## orthorhombic Be3O4Zn [Amm2], F_O defect (next to 4 Be), substituted fraction x = 1/16
SevenNet-0 (machine-learned potential) results
substitution energy E_sub: 1.0 eV

## WMo3N4 [P-3m1], B substituting for N (next to 3 Mo and 3 W), 1 in 16
DFT (PBEsol) results
substitution energy E_sub: 0.1 eV

## triclinic Ir3Se4Te4 [P-1], P_Se defect (3-fold site), substituted fraction x = 1/12
DFT (PBEsol) results
substitution energy E_sub: 0.2 eV

## MgHgSeTe [R3m], Sb substituting for Se, 1 in 7
r2SCAN meta-GGA results
substitution energy E_sub: 2.4 eV

## trigonal Pt4S3Se5 [P3m1], I_S defect (site 1 of 3), substituted fraction x = 1/9
DFT-LDA results
remark: doubtful: it includes the strain energy of another functional's geometry
substitution energy E_sub: 0.7 eV

## cubic Cl6CsRbS [F-43m], Se_S defect, substituted fraction x = 1/4
PET-OMat-S (machine-learned potential) results
substitution energy E_sub: -1.2 eV

## monoclinic Al3IrRh2 [C2/m], Ge_Al defect (next to 2 Ir and 6 Rh), substituted fraction x = 1/12
TPSS results
remark: doubtful: it includes the strain energy of another functional's geometry
substitution energy E_sub: 1.8 eV

## hexagonal N4Ta3W [P-6m2], Bi_W defect, substituted fraction x = 1/4
DFT (PBE) results
substitution energy E_sub: 4.0 eV